Computed values

compound  symmetry  case  functional  remark  top zone-centre optical mode [1/cm]
VIr3  #221  +3% [001] uniaxial strain, lateral dimensions fixed  HSE06  without LO-TO splitting  188
BaLaCuSe3  #63  -  PET-MAD-S 1.6 (machine-learned potential)  without LO-TO splitting  186
TiIrRhPb  #119  -  HSE12  without LO-TO splitting  246
PtCd5  #65  -  SevenNet-l3i5 (machine-learned potential)  without LO-TO splitting  138
RhSn2  #140  (110) biaxial strain, ε = +2%  MACE-MPA-0 (machine-learned potential)  without LO-TO splitting  146
ordered SnS0.25Te0.75  #166  under uniaxial strain of +2% in the [11-20] direction  PBEsol  doubtful: differences from other cells or methods may come from unequal k-meshes, smearings or other settings; without LO-TO splitting  182
AlAsO4  #216  -  PET-OMAD-S (machine-learned potential)  without LO-TO splitting  1082
Mg2PtO4  #65  -  PBEsol  without LO-TO splitting  586
Mg3BeTe4  #215  -  BLYP  without LO-TO splitting  354
Ga3Al2N2Sb3  #160  -  r2SCAN  without LO-TO splitting  694
BaCu2TiO3Se  #1  -  r2SCAN  without LO-TO splitting  712
Sr2IrH5  #107  under uniaxial strain of +2.4% in the [001] direction  r2SCAN  without LO-TO splitting  1991